r2SCAN meta-GGA run on zinc-blende ZnS(210) surface (remark: on (210), nearest to S and Zn) finished: r2SCAN H₂(g) dissociative chemisorption barrier = 0 eV, Ea(H₂* dissociation, r2SCAN) = 0.10 eV, r2SCAN transition-state energy for H₂ dissociation = 0.00 eV
r2SCAN meta-GGA run on K3BiAs6Se12 (space group P-3), (0001) surface (remark: on (0001), next to Se) finished: r2SCAN H₂(g) dissociative chemisorption barrier = 1.732 eV, H₂ dissociated-state energy with the fragments next to each other (r2SCAN meta-GGA) = 1.33 eV, r2SCAN transition-state energy for H₂ dissociation = 1.73 eV
r2SCAN meta-GGA run on yttrium gallium nitride Y₃GaN₂ (space group P6₃/mmc, No. 194), (10-10) surface plane (remark: on (10−10), nearest to Y) finished: r2SCAN H₂(g) dissociative chemisorption barrier = 0.002 eV, r2SCAN transition-state energy for H₂ dissociation = 0.00 eV
r2SCAN meta-GGA run on Ag2HgGeSe4 (space group I-42m), (102) surface (remark: on (102), next to Ge and Se) finished: r2SCAN H₂(g) dissociative chemisorption barrier = 0.84 eV, r2SCAN transition-state energy for H₂ dissociation = 0.84 eV, H₂ dissociated-state energy with the fragments next to each other (r2SCAN meta-GGA) = -0.24 eV
r2SCAN meta-GGA run on AlB2 (space group P6/mmm), (0001) surface (remark: on (0001), nearest to Al) finished: r2SCAN H₂(g) dissociative chemisorption barrier = 0.306 eV, r2SCAN transition-state energy for H₂ dissociation = 0.31 eV
r2SCAN meta-GGA run on Th2Si3 (space group P6/mmm), (10-10) surface (remark: on the first side of (10−10), next to Si and Th) finished: r2SCAN H₂(g) dissociative chemisorption barrier = 0.17 eV, Ea(H₂* dissociation, r2SCAN) = 0.32 eV, r2SCAN transition-state energy for H₂ dissociation = 0.17 eV, H₂ dissociated-state energy with the fragments next to each other (r2SCAN meta-GGA) = -0.09 eV
r2SCAN meta-GGA run on Sc₉O₅Te₅(001) surface (space group P4/n, No. 85) (remark: on the O side of (001), next to Sc) finished: r2SCAN H₂(g) dissociative chemisorption barrier = 0.038 eV, H₂ dissociated-state energy with the fragments next to each other (r2SCAN meta-GGA) = -1.48 eV, r2SCAN transition-state energy for H₂ dissociation = 0.04 eV
r2SCAN meta-GGA run on palladium copper hydride Pd₂CuH₂ (space group I4/mmm, No. 139), (103) surface plane (remark: on the second side of (103), with the saddle 0.16 eV below the gas) finished: r2SCAN H₂(g) dissociative chemisorption barrier = 0 eV
the study of a molecule's splitting in DFT (r2SCAN, on a path from the gas that only a learned potential relaxed) run on thorium zinc telluride Th₂Zn₂Te (space group R-3m, No. 166), (0001) surface plane (remark: on (0001)) finished: r2SCAN H₂(g) dissociative chemisorption barrier = 0 eV
r2SCAN meta-GGA run on yttrium nickel boride Y₃Ni₁₃B₂ (space group P6/mmm, No. 191), (0001) surface plane (remark: on the Ni side of (0001), with the saddle 0.28 eV below the gas) finished: r2SCAN H₂(g) dissociative chemisorption barrier = 0 eV
the study of a molecule's splitting in DFT (r2SCAN, on a path from the gas that only a learned potential relaxed) run on ThFeCo4 (space group P-6m2), (10-10) surface (remark: on the ThCo side of (10−10)) finished: r2SCAN H₂(g) dissociative chemisorption barrier = 0 eV
r2SCAN meta-GGA run on scandium molybdenum germanide ScMoGe (space group P-62m, No. 189), (11-21) surface plane (remark: on the second side of (11−21), with the saddle 0.42 eV below the gas) finished: r2SCAN H₂(g) dissociative chemisorption barrier = 0 eV